crystal, symmetry, functional, result
corundum-type vanadium sesquioxide, -, r2SCAN+U, lowest optical vibration 223 cm⁻¹
Y2SeO6, P2_12_12_1, r²SCAN, lattice thermal conductivity in its best direction at 300 K by the Boltzmann equation in r2SCAN 5.13 W/(m K)
CaLaMnTaO6, Pc, r²SCAN, largest atomic moment 4.14 μB; magnetisation 0.00 T; lead of parallel spins over the best other order -8.7 meV per magnetic atom
MgGaON, Pca2_1, r²SCAN, bulk modulus 154 GPa
Ba2AsBr, R-3m, r²SCAN, net magnetic moment 0.00 μB/atom
Cr3AlC2, P-6m2, r²SCAN, volume 10.7 Å³/atom
Sc2IrCd, P4/mmm, G0W0 from r2SCAN, lifetime of electrons at 2 eV by G0W0 4.5 fs; inelastic mean free path of electrons at 2 eV by G0W0 0.9 nm; inelastic mean free path of electrons at 5 eV by G0W0 0.4 nm; lifetime of holes at 2 eV by G0W0 7.4 fs; inelastic mean free path of holes at 2 eV by G0W0 4.0 nm
chalcopyrite CuBSe2, I-42d, AMSET (on r2SCAN's bands), mobility of electrons in the photodiode 478.3 cm²/(V s); mobility of holes in the photodiode 378.9 cm²/(V s)